First-principles data

Task: estimate the DFT (PBEsol) result for tetragonal Mn2PtNi5 (space group P4/mmm).
Answer: net magnetic moment 1.18 μB/atom

Q: What does r²SCAN+rVV10 give for tetragonal Sr3Hf2RuO9 (space group P4/mmm) (lattice parameters set to Sr3Ti2RuO9 values)?
A: The net magnetic moment is 0.14 μB/atom.

Task: estimate the PBEsol+U result for hexagonal BaFe2S4 (space group P6322).
Answer: net magnetic moment 0.00 μB/atom

Q: What does r2SCAN meta-GGA give for tetragonal NdMn2Si2 (space group I4/mmm) ([001] axis strained uniaxially by -2%)?
A: The net magnetic moment is 1.46 μB/atom.
Experiment gives unstrained NdMn2Si2 (ThCr2Si2 type, I4/mmm) a saturation moment per atom of 1.03 μB (powder, 4.2 K, at 20 kOe, Faraday method).